Computed values

crystal; space group; case; method; N(E) within ~0.4 eV of E_F [states/eV per atom]
YPtSi; Pnma, no. 62; Y-site Lu, sublattice concentration 1/8; DFT (PBEsol); 0.406
ScPtPdIn; F-43m, no. 216; In-site Ge, sublattice concentration 1/8; DFT (r2SCAN); 0.454